At the DFT-PBEsol level, RhAl (CsCl prototype), Σ3 (112)[11̄0] symmetric tilt grain boundary, S on Rh site (one solute atom per 0.87 nm²) (remark: not checked against measurements) shows a lowest segregation energy, referenced to a substitutional site in bulk RhAl (negative values favour segregation) of -1.27 eV.